Compound	Space group	Method	Formation energy [eV/atom]
CoFe5Pd3Rh	P4mm	PET-OMat-S (machine-learned potential)	-0.03